Compound & Symmetry & Case & Functional & Remark & Net moment [μB/atom] & lab value \\
\hline
PdNi7 & P2/m & -1.5% biaxial strain in the (001) plane & DFT (PBEsol) & - & 0.6 & - \\
CrBr₃ (chromium(III) bromide) & No. 148 & -0.5% equibiaxial strain in (0001) & rev-vdW-DF2 & - & 0.8 & unstrained CrBr3 (R-3): saturation moment per atom = 0.75 μB \\
FePO4 & Cmcm & - & DFT (PBEsol) & - & 0.8 & - \\
PtCo₂Nb & No. 123 & - & DFT (PBEsol) & - & 0.2 & - \\
Ti3Ta2Co4Cu & P4mm & - & RPBE & - & 0.4 & - \\
MnCoNi2 & C2/m & - & DFT (PBEsol) & - & 0.2 & - \\
β-manganese pyrovanadate & No. 12 & - & DFT (PBEsol) & - & 0.9 & - \\
Al₇Cu₄Ni₂Co₂ & No. 156 & - & DFT (PBE) & - & 0.2 & - \\
SnNiP₂O₈ & No. 26 & - & DFT (r2SCAN) & - & 0.2 & - \\
MnSbTe₃ & No. 12 & - & r2SCAN+rVV10 & - & 0.0 & - \\
Ni₃SO₆ & No. 146 & +1.5% equibiaxial strain in (0001) & rev-vdW-DF2+U & not the ground state & 0.6 & - \\
FeRuSr₂O₆ & No. 123 & +0.75% [110] uniaxial strain & revPBE+U & doubtful: the cell isn't fully relaxed & 0.5 & - \\